First-principles data

Calculations on a (0001)-oriented T2-MgAl<sub>2</sub>C<sub>2</sub> surface (terminated by Al over C) with r²SCAN yield a specific surface energy of 1.36 J m⁻².
With r²SCAN, we obtain for a (0001)-oriented surface of trigonal potassium hexafluoroiridate(IV) [No. 164] (terminated by K over 3 F) a specific surface energy of 0.18 J m⁻².
Calculations on a (10-2)-oriented monoclinic AgSnF<sub>5</sub> surface [No. 15] (terminated by F over AgSnF<sub>3</sub>) with r²SCAN yield a specific surface energy of 0.42 J m⁻².
Calculations on a (40-1)-oriented monoclinic CaCu<sub>2</sub>Sn<sub>2</sub> surface [No. 12] (terminated by Cu over CaSn<sub>2</sub>) with r²SCAN yield a specific surface energy of 0.65 J m⁻².